DFT results

Calculations on the reaction [C5H4N]* + Mo(cht)(CO)3 → [C5H4N]Mo(cht)(CO)2* + CO (Mo(cht)(CO)3 = tricarbonyl(cycloheptatriene)molybdenum) at a full inhibitor layer of pyridine (bound by pyridine → C5H4N* + ½ H2; 4.6 per nm²) on bare Mo(110) slab (surface cell area 1.54 nm²) with r2SCAN+rVV10 (remark: not checked against measurements; a spectator ligand has slipped on or left its metal) yield a reaction energy (from the separated reactants to the adsorbed products) of 0.48 eV and a reaction energy (from the separated reactants to the separated products) of 2.64 eV. With RPBE//rev-vdW-DF2, we obtain for the dissociation of adsorbed CHCCHC into adsorbed CCHCC and H on Ru(10$\bar{1}$5) (remark: not checked against measurements) a reaction energy (each species adsorbed separately) of -0.01 eV.